Computed values

[RPBE on r²SCAN+rVV10 geometries] one Au atom on free-standing intact monolayer h-BN under 4% biaxial tension (remark: the same calculation in r2SCAN+rVV10 missed its lab check): E_ads at the most favorable site, referenced to the isolated atom, positive for binding = -0.14 eV, ETS − E_free atom for penetration through the sheet = 7.52 eV
[DFT-PBEsol] P42/nmc tetragonal ZrO2:(Gd,F), Gd on 6.25% of cation sites, F on 3.12% of anion sites, cell and ions relaxed to zero stress, single Zr30Gd2O62F2 SQS cell (remark: not checked against measurements): tr(ε∞)/3 = 5.44
[HISS] H interstitial in amorphous In-Zn-O (In:Zn = 2:1), Fermi level at the conduction band edge, relative to ½H2 (remark: a learned potential made the glass; not checked against measurements; some of its traps are shallow in r2SCAN, and may ionise in a larger cell): std. dev. of formation energy over sites, q = -1 = 0.59 eV, std. dev. of ΔEf among defect sites (charge state -1, only hydride sites kept at -1) = 0.45 eV
[DFT-r2SCAN] amorphous 2:1:2 indium-gallium-zinc oxide, In atom (neighbours O at 2.04, 2.07, 2.09, 2.13 and 2.39 Å; nearest metal Zn at 3.04 Å; 4.72 Å from the defect) at an O vacancy (charge +1; the missing O was bonded to 1 In and 2 Ga; nearest metals Ga at 1.6 Å, Ga at 2.0 Å, In at 2.5 Å, Zn at 3.4 Å and Zn at 3.5 Å) (remark: not checked against measurements; a learned potential made the glass; the structure isn't a minimum in HSE06; it may ionize in a larger cell; this method's Ga and In couplings were 30 to 70% too small in two measured radicals; the isotropic part lacks core polarization; this form is never the stable one in HSE06): A_iso(¹¹⁵In) = 44.6 MHz, A_min(¹¹⁵In) (hyperfine principal value of smallest magnitude) = 43.6 MHz, intermediate-magnitude principal value of the ¹¹⁵In hyperfine tensor = 43.9 MHz, principal ¹¹⁵In hyperfine coupling constant of greatest magnitude = 46.3 MHz
[ωB97M-V//r²SCAN+rVV10 with a CCSD(T) cluster correction] Si(100)-(2×1) slab fully H-capped at the dimers, one H per dimer atom, etch step (*Si)2(*SiH)SiH + NH3(g) → (*Si)2SiH(NH2) + *SiH2 (NH3 breaking the Si-Si dimer bond), 1.18 nm² surface cell (remark: r2SCAN+rVV10 missed its lab check on barriers): Ea from the adsorbed state = 1.12 eV, saddle-point energy relative to the separated reactants = 0.88 eV, activation energy of the reverse reaction = 1.27 eV, overall barrier height, max(Ej − Ei) for state j after state i = 1.12 eV
[harmonic transition-state theory on optB88-vdW//rev-vdW-DF2] the reaction NH* → H* + N* on Ru(0001) precovered with 5.9 NH per nm², 1.02 nm² cell (remark: the same calculation in rev-vdW-DF2 missed its lab check on clean surfaces' barriers): decadic logarithm of the forward rate coefficient in s⁻¹ at 200 °C = 1.2, decadic logarithm of the forward rate coefficient in s⁻¹ at 300 °C = 3.3, decadic logarithm of the forward rate coefficient in s⁻¹ at 400 °C = 4.8, log₁₀(k_−1/s⁻¹), reverse step, per site with θ = 1 for each reacting adsorbate, T = 300 °C = 1.8
[HSE06 (partly with r²SCAN force constants) + T-matrix and Boltzmann transport] ZnInGaO4 (space group R3m), Be on Ga's site, ordered model, charge -1, no free-carrier scattering, 1e20 defects/cm³ (remark: the same calculation in r2SCAN missed its lab check on dopants that give free carriers; the defect's scattering is probably a little low; the real, disordered material conducts heat much less well): in-plane (⊥ c) lattice thermal conductivity at 300 K = 23.8 W/(m·K), lattice thermal conductivity along the c axis at 300 K = 17.6 W/(m·K)
[r²SCAN+rVV10] acetylacetone (enol) adsorbed on β-Si3N4(0001) with 6.0 NH2 and 6.0 NH per nm², coverage 0.67 × 10¹⁴ cm⁻², molecular state (remark: at best metastable, as a reacted form is lower in r2SCAN+rVV10): minimum nonbonded C(ads)···H(surf) distance = 2.56 Å
[RPBE//rev-vdW-DF2] surface reaction SiH3F* → SiH3* + F* on the Si-terminated MnP-type RhSi(011) surface (axes b < a < c) (remark: not checked against measurements): ΔE_rxn (species adsorbed separately) = -0.89 eV
[r²SCAN+rVV10] wurtzite AlN co-doped with Ca (8.33% of cation sites) and Zr (8.33% of cation sites), (0001) film, in-plane biaxial strain -3%, a single quasi-random Al40Ca4Zr4N48 configuration (remark: not checked against measurements): static dielectric tensor component ε11 = ε22 at constant strain (3 ∥ c) = 8.76, static dielectric tensor component ε33 at fixed strain = 10.59
[PBE0-D3(BJ)] gaseous BH2(OiPr): total dipole moment = 1.82 D, orbital energy of the HOMO = -8.48 eV, theoretical HOMO/LUMO gap, ΔEH-L = 8.06 eV, zero-point vibrational energy (ZPVE) = 315.5 kJ mol⁻¹, S°(298 K) = 325 J/(mol K), harmonic wavenumber of the most intense infrared absorption = 2642 1/cm
[LC-ωPBE-D3(BJ)/SMD//B3LYP-D4 with no outer waters and a literature proton hydration energy] aqueous half-reaction [VOF2(HF)2(H2O)]⁺ + e⁻ ⇌ [VF4(H2O)2] (remark: the same calculation in ωB97M-V/SMD missed its lab check; the method's mean absolute error on like measurements is 0.44 V): standard reduction potential vs. SHE = 2.89 V
[rev-vdW-DF2] WO2F adsorbed on Si-terminated tetragonal WSi2(112) (remark: this method missed its lab check on binding energies): ΔG of adsorption at 200 °C and a pressure of 10 Pa, harmonic adsorbate model = -3.11 eV, ΔG of adsorption at 300 °C and a pressure of 10 Pa, harmonic adsorbate model = -2.80 eV, ΔG of adsorption at 400 °C and a pressure of 10 Pa, harmonic adsorbate model = -2.50 eV
[B2GP-PLYP-D3(BJ)//ωB97X-D3(BJ)] gaseous AlMe(OH)2, name: dihydroxo(methyl)aluminium (remark: not checked against measurements; the ion is at best metastable): electron affinity (adiabatic) = -0.13 eV, vertical detachment energy of the anion = 0.66 eV
[RPA@PBEsol//r²SCAN+rVV10] AlMe3 adsorbed on bare Pd(111), coverage 0.95 per nm², intact (remark: not checked against measurements; partly dissociated, with a bond stretched by over 18%; counts from the monomer, though the vapour can be largely dimers): Ead (negative values indicate attraction to the surface) = -1.78 eV
[PBEsol on HSE06 geometries] rutile TiO2 (space group P42/mnm), W on Ti's site, charge +1, spin 1/2, about D2h symmetry, nucleus: Ti with 6 O at 1.94 to 2.00 Å, 3.6 Å from the atom with the most spin, mean of 4 alike (remark: not checked against measurements): ⁴⁷Ti quadrupolar coupling constant = -15.3 MHz
[r²SCAN molecular dynamics] pristine W(110) after an uptake of 10.6 F atoms nm⁻², recoil ejection of F from the surface, outermost F atom with 2 F-W bonds to the surface, recoil along the outward surface normal, 0.85 nm² cell, 0 K (remark: this method missed its lab check on differences between elements' cohesive energies): threshold energy for recoil ejection = 5.36 eV, threshold recoil energy divided by the unrelaxed removal energy = 1.01
[ωB97X-D3(BJ)] gaseous RuI2(CO)⁺, doublet, cation of: carbonyldiiodoruthenium (remark: a ground state's spin is unsure): zero-point energy = 0.278 eV, lowest harmonic frequency = 63 1/cm, maximum harmonic wavenumber ν̃_max = 2235 1/cm
[transition-state theory on rev-vdW-DF2//r²SCAN+rVV10] clean Mo(110), reaction [C6H17N2Si]* + Mo(PhEt)2 → [C6H17N2Si]Mo(PhEt)* + PhEt (Mo(PhEt)2 = bis(ethylbenzene)molybdenum) at a full inhibitor layer of bis(dimethylamino)dimethylsilane (bound by SiMe2(NMe2)2 → SiC6H17N2* + ½ H2; 2.0 per nm²), at a gas pressure of 10 Pa, in a 1.54 nm² simulation cell (remark: not checked against measurements; a structure isn't fully relaxed; an unconfirmed saddle; with estimated vibrations): log10 of the site-normalized net reaction rate in s⁻¹ at 150 °C, with competing channels neglected = -27.0, log10 of the site-normalized net reaction rate in s⁻¹ at 250 °C, with competing channels neglected = -21.5, log10 of the site-normalized net reaction rate in s⁻¹ at 350 °C, with competing channels neglected = -17.9
[G0W0@r²SCAN + r²SCAN relaxation energies] wurtzite aluminum nitride (space group P63mc), C_N defect (remark: the host's gap may be too narrow; not converged with the cell's size; not checked against measurements): acceptor level (0/-1) above Ev = 2.01 eV
[HSE06 on r²SCAN geometries] amorphous 2:1:1 indium-gallium-zinc oxide, O atom (bonded to 2 In and 1 Ga; 2.72 Å from the defect) at an O vacancy holding one H (charge -1; as H on metal; the missing O was bonded to 2 Ga and 1 Zn; nearest metals Ga at 1.7 Å, Ga at 1.9 Å, Zn at 2.4 Å, Ga at 2.6 Å and Ga at 3.7 Å) (remark: such values missed their lab check; a learned potential made the glass; the structure isn't a minimum in HSE06; metals trap two of the electrons, and in HSE06 such forms are almost never as stable as charge +1): C_Q(¹⁷O) = 5.22 MHz
[DFT-HSE06] nitrogen-on-oxygen substitutional defect in amorphous indium-gallium-zinc oxide (In:Ga:Zn molar ratio of 1:1:2), O site with bonds to Ga (1.86, 1.88 Å) and Zn (1.99 Å) before defect formation, εF at the CBM, μ = ½E(N2) and ½E(O2) (remark: a learned potential made the glass; not checked against measurements, and a related check on crystals missed; one site in one model; includes a lasting rearrangement of the glass): defect formation energy E^f[X^q] for q = +1 = 6.08 eV
[LAK on r²SCAN geometries] SnO2 (P42/mnm) with Nb on 4.17% of the Sn sites (1.1×10²¹ cm⁻³), periodic array of neutral dopants, at the undoped r2SCAN lattice, no spin-orbit coupling (remark: not checked against measurements; dopant states pin the Fermi level, so the carrier count is an estimate): total moment μ_tot per dopant = 0.88 μB, magnetic moment of the niobium atom = 0.67 μB, local magnetic moment on the neighbors of Nb = -0.04 μB
[r²SCAN-D4//ωB97X-D3(BJ)] gaseous AlH(OMe), name: hydrido(methoxo)aluminium (remark: not checked against measurements): ionization energy without geometry relaxation = 7.81 eV, first adiabatic ionization energy = 7.00 eV, vertical electron affinity = 0.62 eV, electron affinity (adiabatic) = 0.98 eV, vertical detachment energy of the anion = 1.30 eV
[ωB97M-V//ωB97X-D3(BJ)] splitting of GeH2(SiH3)⁺ in vacuum into neutral GeH2 and the SiH3 cation (remark: not checked against measurements): dissociation energy at 0 K = 2.58 eV
[r²SCAN+rVV10] CF2 on amorphous SiO2 bearing 2.1 nm⁻² –OSi(CH3)3 and 2.1 nm⁻² OH, coverage 0.69 per nm², reacted: CHF2 (with H from the surface, on C) (remark: not checked against measurements; one small patch, and a learned potential made the glass; the surface is metastable, as it has a lower form; other products may be lower): ΔE_ads, reactive, from the gas phase (exothermic < 0) = -2.88 eV
[DFT-r2SCAN] beta-gallium oxide, Pt diffusing interstitially, path: the lowest for long-range travel along one line, charge 0 (remark: not checked against measurements): migration energy ΔEm = 0.86 eV, pressure derivative of the migration barrier, dE_m/dP = 2.4 Å3, strain derivative of the migration barrier for biaxial strain in the (001) plane (tensile positive) = -38 meV/%, slope of the hopping barrier versus tensile strain for uniaxial loading along [100] = -12 meV/%
[harmonic transition-state theory on optB88-vdW//rev-vdW-DF2] the reaction Ni(Me-amd)* → Ni* + Me-amd* on Ni(111), Me-amd: N,N'-dimethylacetamidinate (remark: the same calculation in rev-vdW-DF2 missed its lab check on barriers): decadic logarithm of the forward rate coefficient in s⁻¹ at 200 °C = 8.9, decadic logarithm of the forward rate coefficient in s⁻¹ at 300 °C = 9.6, decadic logarithm of the forward rate coefficient in s⁻¹ at 400 °C = 10.1, log₁₀(k_−1/s⁻¹), reverse step, per site with θ = 1 for each reacting adsorbate, T = 300 °C = 11.0
[LAK + Landauer transport] the Σ11 (113)[1-10] symmetric tilt grain boundary in rock-salt ZrN (remark: the same calculation in r2SCAN missed its lab check on pure metals' clean boundaries): RA product = 5.24 fΩ m², average electron reflection coefficient = 85.3 %, area-normalized Landauer conductance = 0.1629 ×10¹⁵ S/m²
[HSE06 on r²SCAN+rVV10 geometries] a (100) superlattice of rutile TiO2 and SiO2, 1 and 1 cation planes in turn, stress-free, space group Cmmm (remark: not checked against measurements): theoretical bandgap = 2.7 eV
[PBE0-D3(BJ)] gas-phase reaction NiMe2(tmeda) → NiMe(tmeda) + Me, tmeda: tetramethylethylenediamine: bond strength as the dissociation enthalpy at T = 298 K = 185.9 kJ mol⁻¹, ΔrS(298 K, 1 bar) = 197 J/(mol K)
[CCSD(T)//ωB97X-D3(BJ)] dissociative electron ionisation of an isolated CrOBr molecule into CrBr⁺, atomic oxygen and 2 outgoing electrons (remark: not checked against measurements; some of this molecule's thresholds have a large triples correction): reaction threshold energy from thermochemistry at 0 K = 13.31 eV